## gas-phase dissociative electron attachment e⁻ + TeMeCl → TeMe + Cl⁻
B2GP-PLYP-D3(BJ)//ωB97X-D3(BJ) results
remark: not checked against measurements
thermochemical onset at 0 K: -0.96 eV

## OH-terminated α-cristobalite SiO2(101), 4.9 single SiOH/nm², reaction O-Zr(C5H5)(NMe2)2* + H → O-Zr(C5H5)(NMe2)* + HNMe2 (ligand's removal by a hydrogen atom; following O-H* + ZrCp(NMe2)3 → O-Zr(C5H5)(NMe2)2* + HNMe2; the grafted Zr is bonded to one O of the surface), slab model with a 1.63 nm² lateral cell
RPBE//r2SCAN+rVV10 results
remark: not checked against measurements; other bonds change too
energy of reaction between isolated reactants and isolated products: -1.21 eV
pre-desorption reaction energy, from separated reactants to adsorbed products: -1.41 eV
ΔE_des of the gaseous product: 0.20 eV

## ordered Ge0.25Si0.75 (P-4m2, tetragonal), Ag on the Si site (AgSi), at the 2g position of the ordered alloy, a site surrounded by 2 Si and 2 Ge atoms at 2.38 Å on average, with chemical potentials set to their elemental values
r2SCAN with HSE06 band edges results
remark: not checked against measurements
formation energy with the Fermi level at midgap: 2.65 eV
favoured charge state with the Fermi energy at the middle of the band gap: 0.00 e

## Ru(CH3C(CH2)CC(CH2)CH3)* → Ru* + CH3C(CH2)CC(CH2)CH3* on Ru(10-11)
harmonic transition-state theory on rev-vdW-DF2 results
remark: this method missed its lab check on barriers; only an estimate, as no saddle converged
log10(k_1/s⁻¹), forward step, T = 200 °C: 6.6
log10(k_1/s⁻¹), forward step, T = 300 °C: 7.8
log10(k_1/s⁻¹), forward step, T = 400 °C: 8.7
base-10 logarithm of the per-site reverse rate constant in s⁻¹ at 300 °C and unit coverages: 4.8

## AlLa (Cmcm, orthorhombic), r2SCAN-optimized geometry, lattice parameters a > b > c
HSE06 + Boltzmann transport with a constant relaxation time results
remark: the same calculation in r2SCAN missed its lab check on Hall coefficients for a constant mean free path; so anisotropic that a polycrystal's value can lie far from the mean
ordinary R_H (B ∥ a, B → 0, 295 K): -14.6 ×10⁻¹⁰ m³/C
weak-field ordinary Hall coefficient at 295 K with the magnetic field along the b axis: 17.3 ×10⁻¹⁰ m³/C
low-field ordinary R_H (295 K, H ∥ c): -18.6 ×10⁻¹⁰ m³/C
direction-averaged ordinary low-field Hall coefficient R_H at 295 K (negative for electrons): -5.30 ×10⁻¹⁰ m³/C

## monoclinic Ga1 In1 O4 Zn1 (P2/m), gallium-site technetium, with its cations ordered, net spin 2 μB at charge +2 and 3 μB at charge +1
hybrid DFT (HSE06) results
mass-weighted structural difference ΔQ = (Σ m_i ΔR_i²)^½ between charge states +2 and +1: 2.94 amu^½ Å
maximum ionic displacement between the +2 and +1 charge states: 0.19 Å

## bixbyite In2O3, F-Sn pair (F_i–Sn_In), net charge 0, on the indium lattice site with 6 In–O bonds of 2.18 Å
DFT (r2SCAN) results
QTAIM charge of a single O atom 3.2 Å away from the defect centre: -1.30 e
QTAIM charge of a single In atom 3.4 Å away from the defect centre: 1.96 e
QTAIM charge of a single O atom 3.4 Å away from the defect centre: -1.29 e
QTAIM charge of a single O atom 3.7 Å away from the defect centre: -1.27 e
QTAIM charge of a single O atom 4.0 Å away from the defect centre: -1.27 e
QTAIM charge of a single O atom 4.1 Å away from the defect centre: -1.29 e

## CSi (F-43m, cubic), nitrogen on a silicon site at an antiphase domain boundary lying on (110), laterally displaced from the ideal structure, net charge +1 e (e > 0)
HSE06 on r2SCAN geometries results
remark: not checked against measurements; the reference site may not be converged
segregation energy at the site closest to the fault plane (negative = bound): -2.895 eV

## AlTi (P4/mmm, tetragonal), free-standing (001) nanofilm (thickness 3.05 nm), 15 atomic layers thick, Al-terminated on both sides, indices refer to the four-atom unit cell
PBEsol on rescaled r2SCAN geometries results
N(E_F): 0.910 states/(eV atom)

## Al3Hf (I4/mmm), jump of one host Al atom into a neighboring Al vacancy, 2.77 Å jump with fractional vector -0.5, -0.5, 0, from the 4d Al site to an equivalent one, D022 structure
LAK + a wind-force scattering model results
remark: the same calculation in r2SCAN missed its lab check; the scattering model may not suit this case; its sign is often wrong in transition metals
K (= Z*_w·ρ, j ∥ jump direction, negative along the electron flow): -93 μΩ cm

## O-adsorbed NiAl(110) (θ = 26.0 O/nm², initially adsorbate-free surface), periodic surface cell, 0.92 nm² in area
RPBE//r2SCAN+rVV10 results
remark: a rebuilt layer, which a real surface needn't reach; r2SCAN+rVV10 missed its lab check on level shifts
electronic work function: 7.66 eV
change in surface work function compared with the surface before modification: 3.04 eV

## magnesium- and silicon-codoped wurtzite Al0.67Sc0.33N, with 8.33% and 8.33% of cation sites occupied, respectively, no applied stress, one SQS realization with cell contents Al24Sc16Si4Mg4N48, uniformly poled (one domain)
r2SCAN+rVV10 results
clamped-ion piezoelectric stress constant e33: -0.51 C/m2
ion-relaxation contribution to e33: 3.13 C/m2
clamped-ion C33: 364 GPa

## amorphous Si3N4 with 4.3 NH2 and 4.3 NH per 100 Å² of surface, reaction N-H* + Hf(OtBu)4 → N-Hf(OtBu)3* + tBuOH (Hf(OtBu)4 = tetrakis(tert-butoxo)hafnium) at a full inhibitor layer of acetic acid (bound by AcOH + NH2* → C2H3O2* + NH3; 4.3 per nm²), 1.16 nm² slab cell, gas phase at 10 Pa
transition-state theory on optB88-vdW//r2SCAN+rVV10 results
remark: not checked against measurements; crowded by its periodic images; from a constrained structure, not a true saddle; its edge-sharing tetrahedra may be unusually reactive; one patch of a glass that a learned potential made; the slab has a lower form; with estimated vibrations
Arrhenius activation energy E_a with the adsorbed state as initial state, T = 250 °C: 2.50 eV
log10 of the first-order rate constant for reaction of the adsorbed species, in s⁻¹, at 250 °C: -14.1

## the reaction CHNH2* → CHNH* + H* on Si-terminated MnP-type RhSi(011) (axes b < a < c)
rev-vdW-DF2 results
remark: the barrier may be too low, as DFT didn't follow the whole path
stretched N-H bond length in the TS geometry (bond breaking): 1.59 Å
rigid-slab imaginary frequency at the first-order saddle point, given as a positive number: 410 cm-1
net atomic Bader charges summed over the adsorbate in the transition state: -0.47 e
ΔE_ZPE‡ for the forward reaction: -0.19 eV

## NbAl3 (I4/mmm), O trapped at a vacancy of Al, the lowest of the inequivalent Al sites, O next to 4 Al and 1 Nb
DFT (r2SCAN) results
partial charge on oxygen from Bader analysis: -1.82 e
QTAIM atomic basin volume of O: 12.4 Å³

## gas-phase reaction SiH2(NHtBu)2 → SiH(NHtBu)2 + H
PBE0-D3(BJ) results
bond dissociation enthalpy (BDE) at 298 K: 370.4 kJ/mol
ΔrS(298 K, 1 bar): 123 J/(mol K)

## gas-phase reaction NbCl4(hmds) → NbCl4 + hmds, hmds: bis(trimethylsilyl)amido
PBE0-D3(BJ) results
initial-state Nb-N bond length for the ligand that is lost: 1.891 Å
total Wiberg-Mayer bond order to the leaving ligand: 1.30
relaxed stretching force constant of the bond being broken: 366 N/m
Q_Bader(L), L = leaving ligand, reactant geometry: -0.25 e
non-ZPE-corrected dissociation energy to fragments in their unrelaxed geometries: 477 kJ/mol

## fluorinated wurtzite ZnO(10-10), with 11.9 F per nm², Cl atom (bonded to 3 Zn of the surface) of reacted MoO2Cl2 (split into ClMoO2 (on F, O and Zn) and Cl (on Zn)), at a coverage of 0.75/nm²
PBEsol ΔSCF on r2SCAN+rVV10 geometries results
remark: its lab check passed, but had no case like this; the surface is metastable, as it has a lower form; other products may be lower
Cl 2p3/2 XPS binding energy referred to the vacuum level of the surface before adsorption and calibrated to a single measured peak: 205.83 eV

## outward diffusion of N at the Si-terminated C54-TiSi2(111) surface, axes a < b < c, 1.5 N atoms/nm², from its most stable site up to 2.15 Å deep to that on the surface
r2SCAN+rVV10 + harmonic transition-state theory on rescaled rev-vdW-DF2 geometries and vibrations results
remark: not checked against measurements; the clean surface is partly reconstructed
log₁₀[k(200 °C)/s⁻¹]: 7.5
log₁₀[k(300 °C)/s⁻¹]: 8.5
log₁₀[k(400 °C)/s⁻¹]: 9.1

## free-standing rs-MgO(100) (bulk space group Fm-3m, thickness of 5 cation layers), pristine surface
r2SCAN+rVV10 results
remark: not checked against measurements
average surface M–O_5c bond length: 2.10 Å
avg. Bader charge of surface O (CN = 5): -1.68 e

## surface reaction cyclo[C(CH2CH3)(SiI)CHCHCHCH](ads) → EtCp(ads) + SiI(ads) on CoSi2(111) with Si termination
harmonic transition-state theory on rev-vdW-DF2 results
remark: this method missed its lab check on barriers
log10(k_1/s⁻¹), forward step, T = 200 °C: 5.2
log10(k_1/s⁻¹), forward step, T = 300 °C: 6.9
log10(k_1/s⁻¹), forward step, T = 400 °C: 8.0
base-10 logarithm of the per-site reverse rate constant in s⁻¹ at 300 °C and unit coverages: 4.1

## amorphous In-Ga-Zn-O (In:Ga:Zn = 2:1:1), Ga atom (bonded to 4 O; 3.97 Å from the defect) at an O vacancy holding one H (charge +1; as H on metal; the missing O was bonded to 1 In and 2 Ga; nearest metals In at 1.9 Å, Ga at 2.4 Å, Ga at 2.7 Å, Zn at 3.2 Å and Zn at 3.3 Å)
LAK on r2SCAN geometries results
remark: such values missed their lab check; a learned potential made the glass
⁷¹Ga QCC (C_Q): -17.6 MHz

## bare Mo(110) surface, reaction HfCl4 → HfCl3* + Cl* at a full inhibitor layer of ethanol (bound by EtOH → C2H5O* + ½ H2; 5.9 per nm²), less one molecule per cell,, 1.54 nm² slab cell, gas phase at 10 Pa
transition-state theory on optB88-vdW//r2SCAN+rVV10 results
remark: not checked against measurements; from a constrained structure, not a true saddle; its electronic state is in doubt; the inhibitors move aside, over an unknown barrier; the reference layer relaxed to a lower form; the top may be a constrained point on the way into the layer; with estimated vibrations
log10 of the first-order rate constant for reaction of the adsorbed species, in s⁻¹, at 250 °C: 6.5

## aqueous cleavage of the Si-O bond of SiF2-O in the ring SiF2O(SiH2O)3 (a cluster model of SiO2) by acid hydrolysis with H3O⁺, extra explicit waters: 3, etchant: 1 M, mechanism: associative
r2SCAN-D4/SMD//B3LYP-D4 results
remark: this method missed its lab check; the change with temperature is unreliable; probably too high, as the hydronium must stay beside the bond
per-bond log10 TST rate (rate in s⁻¹) for 1 M etchant at T = 80 °C: -0.2
per-bond log10 TST rate (rate in s⁻¹) for 1 M etchant at T = 160 °C: 0.2